When the reaction Ru(EtCp)2 → C14H17Ru* + H* (by C-H scission; Ru(EtCp)2 = bis(ethylcyclopentadienyl)ruthenium) at a full inhibitor layer of iodoethane (bound by EtI → C2H4* + I* + ½ H2; 2.5 per nm²), less one molecule per cell, on clean (0001) facet of Ru (in-plane cell area 1.57 nm²) is calculated with r2SCAN+rVV10, the interatomic distance between the reacting carbon and hydrogen atoms at the transition state is 1.52 Å, the interatomic distance between the reacting hydrogen and ruthenium atoms at the transition state is 3.14 Å and the interatomic distance between the reacting carbon and ruthenium atoms at the transition state is 2.70 Å.